Within r2SCAN+U, for its lowest face, hübnerite (MnWO₄) is found to have a surface formation energy per unit area of 0.53 J/m² and an ionization potential of the surface of 6.04 eV.
ZrTiPd (space group P4/nmm) was studied in r2SCAN, for its lowest face, where its surface formation energy per unit area equals 1.74 J/m² and its workfunction ϕ equals 4.01 eV.
Within r2SCAN, for its lowest face, TbNiGe (space group Pnma) is found to have a surface formation energy per unit area of 1.15 J/m² and a workfunction ϕ of 2.96 eV.
Within r2SCAN, for its lowest face, copper nickel tin oxide (Cu$_2$NiSnO$_4$) (space group P2/m) is found to have a surface formation energy per unit area of 0.85 J/m² and an ionization potential of the surface of 4.88 eV.
Within r2SCAN+rVV10, for its lowest face, HoCu4Al8 (space group I4/mmm) is found to have a surface formation energy per unit area of 1.29 J/m² and a workfunction ϕ of 4.25 eV.
Within r2SCAN+rVV10, for its lowest face, Cu$_4$Zn$_3$Ga$_2$ intermetallic (space group R-3m) is found to have a surface formation energy per unit area of 1.38 J/m² and a workfunction ϕ of 4.60 eV.
scandium sulfide (Sc$_5$S$_7$) (space group C2/m) was studied in r2SCAN+rVV10, for its lowest face, where its surface formation energy per unit area equals 0.71 J/m² and its workfunction ϕ equals 3.96 eV.
Within r2SCAN, for its lowest face, scandium titanium nitride (Sc$_4$TiN$_5$) (space group Immm) is found to have a surface formation energy per unit area of 1.35 J/m² and a workfunction ϕ of 2.56 eV.
potassium sodium gallium arsenide (K$_2$NaGaAs$_2$) (space group Ibam) was studied in r2SCAN+rVV10, for its lowest face, where its surface formation energy per unit area equals 0.25 J/m² and its ionization potential of the surface equals 2.30 eV.
Within r2SCAN+rVV10, for its lowest face, CdSnP$_2$ chalcopyrite is found to have a surface formation energy per unit area of 0.83 J/m² and an ionization potential of the surface of 5.49 eV.